[r2SCAN+rVV10] disilazane adsorbed on α-cristobalite SiO2(101) with 4.9 single silanols per nm², adsorbed without dissociation, 0.61/nm² (remark: this method missed its lab check): E_ad (negative values indicate attraction to the surface) = -0.64 eV
[DFT-HSE06] diamond cubic Si, nearest-neighbor H_i–S_Si pair, total spin moment of 0 μB in the +1 charge state and 1 μB in the 0 charge state (remark: depends on the cell's size): donor level (+1/0) above E_v = 1.10 eV, donor level (+1/0) below E_c = 0.04 eV
[rev-vdW-DF2] F-transfer step from adsorbed PF3 to the Ir(111) surface, PF3* → PF2* + F* (remark: not checked against measurements): surface reaction energy ΔE, each adsorbate in its own cell = 0.59 eV
[CCSD(T)//ωB97X-D3(BJ)] gas-phase DEA reaction WH4 + e⁻ → WH3 + H⁻ (remark: not checked against measurements): minimum energy thermochemically required for the reaction at 0 K = 2.18 eV
[HSE06 ΔSCF on r2SCAN+rVV10 geometries] bare monoclinic ZrO2(-111), C atom (bonded to 3 H and C; one of 4 alike) of intact adsorbed Hf(NEtMe)4, coverage 0.75 per nm² (remark: not checked against measurements): C 1s core-level shift vs. C bound to 3 H and another C in gas-phase TEMAH = -0.36 eV
[ωB97M-V/SMD//B3LYP-D4] aqueous-phase hydrolysis of the Ge-O linkage by water in the Ge(OH)3-OGeH3 cluster representing GeO2, in neat water with 3 additional explicit waters, associative route (remark: this method missed its lab check): ΔG(separated reactants → reactant complex) at 25 °C = 15.8 kJ mol⁻¹, relative Gibbs energy of intermediate 1 (adduct, 25 °C, separated reactants = 0) = 33.4 kJ mol⁻¹, Gibbs energy ΔG of the 2nd intermediate (addition complex) relative to the infinitely separated reactants at 25 °C = 66.4 kJ mol⁻¹, G_rel of the 3rd intermediate (adduct, T = 25 °C, zero at isolated reactants) = 35.0 kJ mol⁻¹, Gibbs free energy change at 25 °C on going from the separated reactants to transition state 4 (breaking of the Ge-O bond) = 37.4 kJ mol⁻¹, ΔG(separated reactants → product complex) at 25 °C = 19.9 kJ mol⁻¹
[RPBE//r2SCAN+rVV10] chlorine-terminated m-HfO2(-111) with a Cl surface density of 9.2 nm⁻², reaction Hf* + 4 Cl* + iPrOH(g) → Hf vacancy + HfCl3(OiPr)(g) + HCl(g) at a top Hf atom (originally bonded to 4 O and 3 Cl), 1.31 nm^2 surface supercell (remark: r2SCAN+rVV10 missed its lab check on which materials etch; includes the strain of a crowded layer; may include a rearrangement of the surface): overall reaction energy per atom removed = -2.37 eV
[RPBE ΔSCF on r2SCAN+rVV10 geometries] bare (001) surface of C54-TiSi2, F atom (bonded to W, and to Ti of the surface; F-W 2.15 Å, F-surface Ti 1.94 Å) of intact adsorbed WF6, surface coverage 0.64 nm⁻² (remark: not checked against measurements; the thin slab distorts; the surface is metastable, as it has a lower form; at best metastable, as a reacted form is lower): ΔBE(F 1s) vs. F bonded to W in WF6(g) (adsorbate-free surface work function Φ added) = -4.97 eV
[harmonic transition-state theory on r2SCAN+rVV10//rev-vdW-DF2] reaction Zr(CH3)(Cp)* → Zr(CH3)* + (Cp)* on Si-terminated ZrSi2(021) (axes c < a < b) (remark: the same calculation in rev-vdW-DF2 missed its lab check on barriers): 200 °C forward rate constant, log10(k/s⁻¹) = -9.2, 300 °C forward rate constant, log10(k/s⁻¹) = -5.1, 400 °C forward rate constant, log10(k/s⁻¹) = -2.1, log10 of the site-normalized backward rate constant in s⁻¹ at unit coverages, 300 °C = 3.9
[optB88-vdW//rev-vdW-DF2] an adlayer of atomic N on Al/Ni-terminated NiAl(110), 0.94 nm² cell (remark: not checked against measurements; the surface itself rearranges; at best metastable in rev-vdW-DF2): mean formation energy per adsorbate at 12.8 per nm², against N2(g) = -0.14 eV, mean formation energy per adsorbate at 13.8 per nm², against N2(g) = -0.06 eV
[r2SCAN+rVV10] Ru(0001) with one hcp-bound O atom per four top-layer Ru atoms (2×2 periodicity), C atom (bonded to 3 H and Si; one of 2 alike) of intact adsorbed SiMe2(NMe2)2, surface coverage 0.99 nm⁻²: bond distance R(C–H) = 1.09 angstrom, bond distance R(C–Si) = 1.87 angstrom, z coordinate relative to the highest non-hydrogen atom of the slab without adsorbate = 5.0 angstrom
[PBEsol on r2SCAN geometries] ZrN in No. 225, vacancy-mediated Ni diffusion, occupying the N lattice site, associated with a missing N atom (remark: not checked against measurements; activation energies built on it missed their lab check): 3D migration barrier = 3.05 eV, highest transition-state energy among the impurity hops, referenced to the ground-state impurity–vacancy complex = 2.55 eV